Calculated properties

| compound | symmetry | method | remark | energy of mixing from SnO2 and HfO2 in the P42/mnm structure [meV/atom] |
|---|---|---|---|---|
| HfSnO₄ | I4₁md, no. 109 | r2SCAN+rVV10 | doubtful: it includes the strain energy of another functional's geometry | 28.85 |